We ran r2SCAN meta-GGA on ScZnIn (P-62m) and found that its net moment is 0.00 μB/atom.
We ran r2SCAN meta-GGA on Tb2Ge2O7 (Fd-3m) (remark: 4f moments left out) and found that its net moment is 0.00 μB/atom.
We ran HSE06+D3 on Cd(OH)Cl (P6_3mc) and found that its net moment is 0.00 μB/atom.
When KAg2AsO4 (I-42m) is calculated with HSEsol, the net moment is 0.00 μB/atom.
We ran r²SCAN+rVV10 on cubic K3AlF6 and found that its net moment is 0.00 μB/atom.
When Hf4SbN3 (P6_3/mmc) is calculated with r2SCAN meta-GGA, the net moment is 0.00 μB/atom.
When Y2MgGe2 (P4/mbm) is calculated with r2SCAN meta-GGA, the net moment is 0.00 μB/atom.
When Sc4GeS3 (I4/mmm) is calculated with r2SCAN meta-GGA, the net moment is 0.00 μB/atom.
We ran r²SCAN+rVV10 on Ca3As2P (P-62m) and found that its net moment is 0.00 μB/atom.
When MgCo2Tc2O8 (Imm2) is calculated with r²SCAN+U, the net moment is 0.00 μB/atom.
We ran r2SCAN meta-GGA on Ca3Nd2Ge4 (P2_1/c) (remark: 4f moments left out) and found that its net moment is 0.00 μB/atom.
We ran r²SCAN+U on CuPO3F (P2_1/c) and found that its net moment is 0.00 μB/atom.
We ran r2SCAN meta-GGA on LiLa2Sn6 (Cmmm) and found that its net moment is 0.00 μB/atom.
We ran r²SCAN+rVV10 on Hf3SiO8 (P-43m) and found that its net moment is 0.00 μB/atom.
We ran r2SCAN meta-GGA on Ti2AgC (P6_3/mmc) (remark: the magnetic order is undecided) and found that its net moment is 0.14 μB/atom.
When LaNiOs (Imma) is calculated with r2SCAN meta-GGA (remark: the magnetic order is undecided), the net moment is 0.03 μB/atom.
We ran r2SCAN meta-GGA on L21 Ru2CrSn and found that its net moment is 0.00 μB/atom.
We ran r²SCAN+rVV10 on Li2SnTeO6 (Pnn2) and found that its net moment is 0.00 μB/atom.
When LuCuS2 (P3m1) is calculated with r2SCAN meta-GGA, the net moment is 0.00 μB/atom.
We ran r2SCAN meta-GGA on vaterite-type ErBO3 (C2/c) (remark: 4f moments left out) and found that its net moment is 0.00 μB/atom.
When Heusler TmAg2In is calculated with r2SCAN meta-GGA (remark: 4f moments left out), the net moment is 0.00 μB/atom.
We ran r2SCAN meta-GGA on Heusler Co2ZrAl and found that its net moment is 0.00 μB/atom. Measurements on it find a saturation moment per atom of 0.15 μB (L2_1).
We ran rev-vdW-DF2 on BaSn2 (P-3m1) and found that its net moment is 0.00 μB/atom.
We ran r²SCAN+rVV10 on ThNF (R-3m) and found that its net moment is 0.00 μB/atom.
We ran r2SCAN meta-GGA on Ba2CuScO4 (P4/mmm) and found that its net moment is 0.00 μB/atom.
We ran r2SCAN meta-GGA on Pr2Au3Sb (Pmm2) (remark: 4f moments left out) and found that its net moment is 0.00 μB/atom.
We ran r2SCAN meta-GGA on Li5Ba3Cu2 (P4/mbm) and found that its net moment is 0.00 μB/atom.
When sulvanite-type Cu3TaTe4 is calculated with r2SCAN meta-GGA, the net moment is 0.00 μB/atom.
When Rb2CrO4 (Pnma) is calculated with r2SCAN meta-GGA, the net moment is 0.00 μB/atom.
When YWN2 (Pnma) is calculated with r2SCAN meta-GGA, the net moment is 0.00 μB/atom.
When BaSrCaP2 (Cmc2_1) is calculated with r²SCAN+rVV10, the net moment is 0.00 μB/atom.
When Sc3S4 (C2/m) is calculated with r²SCAN+rVV10, the net moment is 0.00 μB/atom.